We ran a mean-field microkinetic model on RPBE//rev-vdW-DF2 (worse than guessing on published processes) on thermal ALD of Al3Sc on Al/Sc-terminated Al3Sc(111) from Sc(MeCp)3, then AlH3(N(CH3)3) (doses: 10 Pa for 2 s then 100 Pa for 10 s, with 5 s purges) (remark: this model missed its lab check; growth from the precursor alone may be false; the precursor already loosens a ligand as it lands; the model has no sink for the precursor's carbon, so any that stays limits growth; saturation is unsure, as dense layers rebuild the surface; the cycles deposit an excess of the co-reactant's metal; the co-reactant alone keeps depositing its own metal) and found that its net Al loading per cycle at T = 400 °C is 9.1e+06 atoms/nm² and its net Sc loading per cycle at T = 400 °C is 0.00 atoms/nm².
We ran a mean-field microkinetic model on rev-vdW-DF2 (worse than guessing on published processes) on thermal ALD of RuAl on Al-terminated RuAl(100) from Ru(tmm)(CO)3, then Al(C2H5)3 (doses: 10 Pa for 2 s then 100 Pa for 10 s, with 5 s purges, tmm: trimethylenemethane) (remark: this model missed its lab check; growth from the precursor alone may be false; the model has no sink for the precursor's carbon, so any that stays limits growth; unlimited, CVD-like growth from an endless supply of gas, off the film's composition, with solid C favoured; the co-reactant alone keeps depositing its own metal) and found that its net Al loading per cycle at T = 400 °C is 190000 atoms/nm² and its net Ru loading per cycle at T = 400 °C is 0.80 atoms/nm².
We ran a mean-field microkinetic model on RPBE//rev-vdW-DF2 (worse than guessing on published processes) on Ni(PF3)4/AlCl3/H2 thermal ALD of NiAl (dosed in that order) on Al/Ni-terminated NiAl(110) (doses: 10 Pa for 2 s then 100 Pa for 10 s then 100 Pa for 10 s, with 5 s purges) (remark: this model missed its lab check; no growth of NiAl; that may be false, as this functional puts deposition too far uphill) and found that its net Al loading per cycle at T = 100 °C is 0.00 atoms/nm², its net Ni loading per cycle at T = 100 °C is 0.00 atoms/nm², its net Al loading per cycle at T = 200 °C is 0.00 atoms/nm², its net Ni loading per cycle at T = 200 °C is 0.00 atoms/nm², its net Al loading per cycle at T = 300 °C is 0.00 atoms/nm² and its net Ni loading per cycle at T = 300 °C is 0.00 atoms/nm².
When thermal ALD of TiAl on Al-terminated γ-TiAl(110) from Ti(N(CH3)2)2Cl2, then AlCl3, then H2 (doses: 10 Pa for 2 s then 100 Pa for 10 s then 100 Pa for 10 s, with 5 s purges) is calculated with a mean-field microkinetic model on RPBE//rev-vdW-DF2 (worse than guessing on published processes) (remark: this model missed its lab check; growth from the precursor alone may be false; the model has no sink for the precursor's carbon, so any that stays limits growth; saturation is unsure, as dense layers rebuild the surface; etching; that may be false, as this functional puts deposition too far uphill; the amount may depend on the film's assumed reach), the net Al loading per cycle at T = 300 °C is -7.5 atoms/nm², the net Ti loading per cycle at T = 300 °C is -7.5 atoms/nm², the net Al loading per cycle at T = 400 °C is -7.5 atoms/nm² and the net Ti loading per cycle at T = 400 °C is -7.5 atoms/nm².
We ran a mean-field microkinetic model on r²SCAN+rVV10//rev-vdW-DF2 (worse than guessing on published processes) on thermal ALD of Al3Ti on Al-terminated Al3Ti(110) from Ti(N(CH3)2)2Cl2, then Al(C2H5)3 (doses: 10 Pa for 2 s then 100 Pa for 10 s, with 5 s purges) (remark: this model missed its lab check; growth from the precursor alone may be false; the model has no sink for the precursor's carbon, so any that stays limits growth; saturation is unsure, as dense layers rebuild the surface; no growth of Al3Ti, with solid C favoured; that may be false, as this functional puts deposition too far uphill; not yet steady) and found that its net Al loading per cycle at T = 300 °C is 0.048 atoms/nm² and its net Ti loading per cycle at T = 300 °C is 0.00 atoms/nm².